Simulation summary

a Ga vacancy near the interface of pseudomorphic Al0.25Ga0.75N on GaN(0001), 4.2 Å into the Al0.25Ga0.75N from interface 1, the Ga face, (0001), of GaN against Al0.25Ga0.75N
functional: TASK
remark: one site in one model; the defect moves or rebonds away from this site; the same calculation in HSE06 missed its lab check
Et − Ev (+3/0), GaN: 0.08 eV

an O vacancy near the interface of Al2SiO5 on GaN(0001), 3.7 Å into the amorphous Al2SiO5 from interface 2, the N face, (000-1), of GaN against Al2SiO5, at a site bonded to 1 Al + 1 Si
functional: TASK
remark: one site in one model; a metastable level in HSE06; includes a wider rearrangement of the stack; not converged with the cell's size; the same calculation in HSE06 missed its lab check
Et − Ev (+1/0), GaN: 2.38 eV

Si on Ga's site with added H near the interface of Al2O3 on GaN(0001), depth 0.9 Å in the GaN, Ga-polar (0001) face against Al₂O₃, interface 1
functional: HSE
remark: one site in one model; one charge is only metastable; the passivant doesn't stay bonded at the defect; this method missed its lab check
Et − Ev (+2/+1), GaN: 4.25 eV

Ga vacancy near the SiO₂/GaN(1-100) interface, 4.3-Å depth into GaN relative to interface 2, bonded to 4 N atoms
functional: r²SCAN
remark: one site in one model; one charge is only metastable; the defect moves or rebonds away from this site; not converged with the cell's size; the same calculation in HSE06 missed its lab check
Et − Ev (+4/+3), GaN: -0.57 eV

N vacancy plus F close to the interface between Si₃N₄ and a polar face of GaN, 1.2 Å into amorphous Si₃N₄ from interface 1 (Ga face, (0001), of GaN)
functional: TASK
remark: one site in one model; the same calculation in HSE06 missed its lab check
Et − Ev (+2/0), GaN: 1.98 eV

Ga vacancy near the HfO₂/GaN(0001) interface, d = 1.6 Å from interface 2 into GaN, (000-1) N-face of GaN abutting HfO₂, NN: 4 N
functional: r²SCAN
remark: one site in one model; one charge is only metastable; includes a wider rearrangement of the stack; not converged with the cell's size; the same calculation in HSE06 missed its lab check
Et − Ev (-1/-2), GaN: 2.42 eV